compound  symmetry  functional  remark  effective mass of electrons [m0]
Al4 As1 P2 Sb1  Amm2, No. 38  MGGAC  -  0.30
Bi1 In1 Na2 Te4  P2/m, No. 10  HSE06 hybrid DFT  -  0.29
Hg2 Mg1 Mn2 Te5  Imm2, No. 44  r2SCAN+rVV10  not the ground state  0.11
Rb1 Te2 Y1  R3m, No. 160  DFT (PBEsol)  -  0.51
Au1 Cs1 Te1  Cmcm, No. 63  r2SCAN meta-GGA  -  0.47
Cs1 F5 Sn2  I4/mmm, No. 139  DFT (PBEsol)  -  0.41
Ag2 S3 Sc2 Se1  C2, No. 5  r2SCAN meta-GGA  -  0.94
Ba1 In2 O6 Sn1  R3, No. 146  r2SCAN meta-GGA  -  0.23